DFT results

| Compound | Symmetry | Case | Functional | Remark | Formation enthalpy [eV] |
|---|---|---|---|---|---|
| WSSe | Pnnm | neutral S vacancy, 24-atom cell, from the pure elements | HSE06+D3(BJ) | doubtful: it includes the strain energy of another functional's geometry | 4.2 |
| ordered Sn0.5Ge0.2Si0.3 | Imm2, no. 44 | neutral V_Ge defect (site 2 of 2), vs. pure elements, 30 atoms/cell | DFT (LDA) | doubtful: it includes the strain energy of another functional's geometry | 2.3 |
| C15 Al2Tm | - | neutral V_Tm defect, 24-atom simulation cell, Al-rich chemical potentials | MACE-MPA-0 (machine-learned potential) | - | 0.8 |
| EuGe2-type BaSi2 | - | neutral K_i defect, 54-atom simulation cell, Si-rich chemical potentials | DFT-r2SCAN | doubtful: the cells may differ in a second way, such as a distortion that only some of them made, so their differences needn't come from the stated change | 3.2 |